DFT results

We ran r2SCAN with semicore states on an O atom (bonded to 1 In, 1 Ga and 1 Zn at 1.87 to 2.10 Å) in underdense amorphous InGaZnO4 of density 5.24 g/cm³ (undefected host, quenched structure no. 1) (remark: such values missed their lab check; a learned potential made the glass) and found that its quadrupole coupling C_Q of ¹⁷O is 4.90 MHz.